Simulation summary

tetragonal MoO2 (001)/tetragonal HfO2 (001); r²SCAN+rVV10 with HSE06 band edges (remark: this method failed a lab check: a barrier's change between two metals on one substrate); electron barrier 2.93 eV; hole barrier 3.37 eV
trigonal PtSe2 (0001)/trigonal Se (10-10); r²SCAN+rVV10 with HSE06 band edges (remark: this method failed a lab check: a barrier's change between two metals on one substrate); electron barrier 0.949 eV; hole barrier 0.626 eV
hexagonal Ti2InN (0001)/rhombohedral RbLaSe2 (0001); r²SCAN+rVV10 with HSE06 band edges (remark: this method failed a lab check: a barrier's change between two metals on one substrate); electron barrier 2.71 eV; hole barrier 0.158 eV
rhombohedral Sb (0001)/orthorhombic MoO3 (100); r²SCAN+rVV10 with HSE06 band edges (remark: this method failed a lab check: a barrier's change between two metals on one substrate); electron barrier 0.292 eV; hole barrier 2.91 eV
fcc Au (110)/orthorhombic Sb2Se3 (100); r²SCAN+rVV10 with HSE06 band edges (remark: this method failed a lab check: a barrier's change between two metals on one substrate); electron barrier 0.388 eV; hole barrier 0.953 eV
bcc W (110)/trigonal Pr2O2S (0001); r²SCAN+rVV10 with HSE06 band edges (remark: this method failed a lab check: a barrier's change between two metals on one substrate; 4f levels left out); electron barrier 0.909 eV; hole barrier 2.97 eV
tetragonal Ta2B (001)/c-BN (100); r²SCAN+rVV10 with HSE06 band edges (remark: this method failed a lab check: a barrier's change between two metals on one substrate); electron barrier 2.01 eV; hole barrier 3.78 eV
Ta(110) on HfO2(100) (polar orthorhombic hafnia structure); r²SCAN+rVV10 with HSE06 band edges; electron barrier 1.75 eV
Fm-3m Co2FeAl(111) on Pna21 BeSiN2(010); r²SCAN+rVV10 with HSE06 band edges (remark: this method failed a lab check: a barrier's change between two metals on one substrate); electron barrier 3.55 eV; hole barrier 2.95 eV
Y/CdTe (110) interface; r²SCAN with HSE06 band edges (remark: this method failed a lab check: a barrier's change between two contacts on one III–V crystal; this method failed a lab check: a barrier's change between two nitrides or other such compounds on Si or Ge); electron barrier -0.0952 eV; hole barrier 1.34 eV
La/BAs (110) interface; r²SCAN with HSE06 band edges (remark: this method failed a lab check: a barrier's change between two contacts on one III–V crystal; this method failed a lab check: a barrier's change between two nitrides or other such compounds on Si or Ge); electron barrier 1.44 eV; hole barrier 0.322 eV
cubic Nb3Pt (110)/orthorhombic Rb2ZnCl4 (010); r²SCAN+rVV10 with HSE06 band edges (remark: this method failed a lab check: a barrier's change between two metals on one substrate); electron barrier 1.59 eV; hole barrier 4.37 eV
cubic YH2 (111)/fluorite CaF2 (111); r²SCAN+rVV10 with HSE06 band edges (remark: this method failed a lab check: a barrier's change between two metals on one substrate); electron barrier 1.68 eV; hole barrier 7.82 eV
I4/mmm La2BiO2(101) on C2/c CaAl4O7(110); r²SCAN+rVV10 with HSE06 band edges (remark: this method failed a lab check: a barrier's change between two metals on one substrate); electron barrier 1.74 eV; hole barrier 4.13 eV
ZrO2 (210) (polar orthorhombic hafnia structure) covered by AgMg (110); r²SCAN+rVV10 with HSE06 band edges; electron barrier 1.10 eV
Na/InGaAs2 (001) interface; r²SCAN with HSE06 band edges (remark: this method failed a lab check: a barrier's change between two contacts on one III–V crystal; this method failed a lab check: a barrier's change between two nitrides or other such compounds on Si or Ge); electron barrier -0.216 eV; hole barrier 0.734 eV
cubic SrMg (100)/cubic NaBr (100); r²SCAN+rVV10 with HSE06 band edges (remark: this method failed a lab check: a barrier's change between two metals on one substrate); electron barrier 0.431 eV; hole barrier 4.91 eV
fcc Al (100)/rock-salt KI (100); r²SCAN+rVV10 with HSE06 band edges (remark: this method failed a lab check: a barrier's change between two metals on one substrate); electron barrier 2.45 eV; hole barrier 2.26 eV
hexagonal Co (10-10)/trigonal GaPO4 (0001), coincidence cell 2; r²SCAN+rVV10 with HSE06 band edges (remark: this method failed a lab check: a barrier's change between two metals on one substrate); electron barrier 1.98 eV; hole barrier 4.73 eV
As (0001)/1L WS2; r²SCAN+rVV10 with HSE06 band edges (remark: this method failed a lab check: a barrier's change between two contacts, against spectra); electron barrier 0.614 eV; hole barrier 1.45 eV
Be/BP (110) interface; r²SCAN with HSE06 band edges (remark: this method failed a lab check: a barrier's change between two contacts on one III–V crystal; this method failed a lab check: a barrier's change between two nitrides or other such compounds on Si or Ge); electron barrier 1.42 eV; hole barrier 0.532 eV
bcc Mo (110)/orthorhombic SrSnO3 (001); r²SCAN+rVV10 with HSE06 band edges (remark: this method failed a lab check: a barrier's change between two metals on one substrate); electron barrier -0.284 eV; hole barrier 3.86 eV
In (101)/1L MoS2; r²SCAN+rVV10 with HSE06 band edges (remark: this method failed a lab check: a barrier's change between two contacts, against spectra); electron barrier 0.260 eV; hole barrier 1.82 eV
Fm-3m Al(110) on Pnma NdScO3(100); r²SCAN+rVV10 with HSE06 band edges (remark: this method failed a lab check: a barrier's change between two metals on one substrate; 4f levels left out); electron barrier 2.08 eV; hole barrier 4.04 eV
cubic Fe (100)/cubic SrO (100), coincidence cell 2; r²SCAN+rVV10 with HSE06 band edges (remark: this method failed a lab check: a barrier's change between two metals on one substrate); electron barrier 1.31 eV; hole barrier 3.47 eV
cubic YB12 (110)/cubic CuI (110); r²SCAN+rVV10 with HSE06 band edges (remark: this method failed a lab check: a barrier's change between two metals on one substrate); electron barrier 2.04 eV; hole barrier 0.515 eV
ZrO2 (100) (polar orthorhombic hafnia structure) covered by Pt (001); r²SCAN+rVV10 with HSE06 band edges; electron barrier 2.18 eV
hexagonal Sm (0001)/orthorhombic LaAsTe (101); r²SCAN+rVV10 with HSE06 band edges (remark: this method failed a lab check: a barrier's change between two metals on one substrate; 4f levels left out); electron barrier 0.0573 eV; hole barrier 0.398 eV
ZrO2 (001) (tetragonal zirconia structure) covered by Ir (001); r²SCAN+rVV10 with HSE06 band edges; electron barrier 1.94 eV
I4/mmm MoSi2(001) on Fd-3m MgAl2O4(110); r²SCAN+rVV10 with HSE06 band edges (remark: this method failed a lab check: a barrier's change between two metals on one substrate); electron barrier 2.96 eV; hole barrier 4.31 eV
Sc on ZnSe(110); r²SCAN with HSE06 band edges (remark: this method failed a lab check: a barrier's change between two contacts on one III–V crystal; this method failed a lab check: a barrier's change between two nitrides or other such compounds on Si or Ge); electron barrier 0.358 eV; hole barrier 1.93 eV
PdCoO2 on CdSe(0001); r²SCAN with HSE06 band edges (remark: this method failed a lab check: a barrier's change between two contacts on one III–V crystal; this method failed a lab check: a barrier's change between two nitrides or other such compounds on Si or Ge); electron barrier 0.289 eV; hole barrier 1.13 eV